First-principles data

alpha-Al2O3 in No. 167, pair made of silicon replacing aluminum and lanthanum replacing aluminum (Si_Al–La_Al) | HSE06 (remark: some electrons of La_Al–Si_Al(-3) may be the host's own) | metastable charge-state transition level (2-/3-) referenced to the VBM: 7.37 eV | metastable charge-state transition level (2-/3-) under the CBM: 0.74 eV
OZn, pair made of nitrogen replacing oxygen and nitrogen replacing oxygen (N_O–N_O) | PBE0 | metastable charge-state transition level (2+/+) referenced to the VBM: 2.20 eV
monoclinic O2Zr, pair made of carbon replacing oxygen and aluminum replacing zirconium (C_O–Al_Zr) | HSE06 | metastable charge-state transition level (-/2-) referenced to the VBM: 3.47 eV | metastable charge-state transition level (-/2-) under the CBM: 1.74 eV | metastable charge-state transition level (2-/3-) referenced to the VBM: 3.31 eV | metastable charge-state transition level (2-/3-) under the CBM: 1.90 eV
cassiterite (O2Sn), pair made of niobium replacing tin and nitrogen replacing oxygen (Nb_Sn–N_O) | r2SCAN (remark: N_O–Nb_Sn(+6) may not be converged; the host may rearrange around N_O–Nb_Sn(+6)) | metastable charge-state transition level (6+/5+) referenced to the VBM: 0.00 eV
HfZrO4 in Pc, Al on Zr's site next to Y on Zr's site, an ordered alloy | HSE06 | metastable charge-state transition level (0/-) referenced to the VBM: 1.68 eV | metastable charge-state transition level (0/-) under the CBM: 3.90 eV | metastable charge-state transition level (-/2-) referenced to the VBM: 1.23 eV | metastable charge-state transition level (-/2-) under the CBM: 4.35 eV
rutile (O2Ti), pair made of magnesium replacing titanium and fluorine replacing oxygen (Mg_Ti–F_O) | HSE06 (remark: sensitive to the host's soft mode) | metastable charge-state transition level (0/-) referenced to the VBM: 0.26 eV | metastable charge-state transition level (0/-) under the CBM: 3.12 eV
alpha-quartz O2Si, pair made of the hydrogen interstitial and arsenic replacing silicon (H_i–As_Si) | HSE06 | metastable charge-state transition level (+/0) referenced to the VBM: 1.82 eV | metastable charge-state transition level (+/0) under the CBM: 5.96 eV | metastable charge-state transition level (0/-) referenced to the VBM: 7.15 eV | metastable charge-state transition level (0/-) under the CBM: 0.63 eV | metastable charge-state transition level (-/2-) referenced to the VBM: 6.79 eV | metastable charge-state transition level (-/2-) under the CBM: 0.99 eV
rutile GeO2, pair made of nitrogen replacing oxygen and fluorine replacing oxygen (N_O–F_O) | r2SCAN (remark: F_O–N_O(+4) may not be converged) | metastable charge-state transition level (5+/4+) referenced to the VBM: -0.81 eV
cubic O3Sc2 in No. 206, pair made of zirconium replacing scandium and zirconium replacing scandium (Zr_Sc–Zr_Sc) | HSE06 | metastable charge-state transition level (2+/+) referenced to the VBM: 4.77 eV | metastable charge-state transition level (2+/+) under the CBM: 0.93 eV | metastable charge-state transition level (+/0) referenced to the VBM: 4.70 eV | metastable charge-state transition level (+/0) under the CBM: 0.99 eV
monoclinic HfO2, pair made of strontium replacing hafnium and magnesium replacing hafnium (Sr_Hf–Mg_Hf) | r2SCAN (remark: the host may rearrange around Mg_Hf–Sr_Hf(-2)) | metastable charge-state transition level (-/2-) referenced to the VBM: 0.32 eV | metastable charge-state transition level (2-/3-) referenced to the VBM: 1.34 eV
InGaZnO4 in P2/m, Al on Zn's site next to a vacancy of Ga, an ordered alloy | r2SCAN (remark: the host may rearrange around Al_Zn–v_Ga(+1); Al_Zn–v_Ga can rearrange into a lower defect) | metastable charge-state transition level (+/0) referenced to the VBM: 0.32 eV
MgO, pair made of the hydrogen interstitial and nitrogen replacing oxygen (H_i–N_O) | r2SCAN (remark: N_O–H_i(+4) may not be converged) | metastable charge-state transition level (4+/3+) referenced to the VBM: -0.85 eV
Si2N2O in Cmc21, O on N's site next to O on N's site | HSE06 (remark: the host may rearrange around O_N–O_N(0)) | metastable charge-state transition level (+/0) referenced to the VBM: 2.68 eV | metastable charge-state transition level (+/0) under the CBM: 3.92 eV
hexagonal La2O3 in P-3m1, Sr on La's site next to Sr on La's site | r2SCAN (remark: the host may rearrange around Sr_La–Sr_La(0)) | metastable charge-state transition level (0/-) referenced to the VBM: 0.66 eV
β-N4Si3 in No. 176, pair made of phosphorus replacing silicon and phosphorus replacing silicon (P_Si–P_Si) | r2SCAN (remark: some electrons of P_Si–P_Si(-4) may be the host's own; P_Si–P_Si(-4) may not be converged) | metastable charge-state transition level (3-/4-) referenced to the VBM: 4.29 eV
zinc-blende InP in F-43m, Sn on In's site next to a vacancy of P | HSE06 | metastable charge-state transition level (2+/+) referenced to the VBM: 0.95 eV | metastable charge-state transition level (2+/+) under the CBM: 0.40 eV | metastable charge-state transition level (+/0) referenced to the VBM: 0.65 eV | metastable charge-state transition level (+/0) under the CBM: 0.70 eV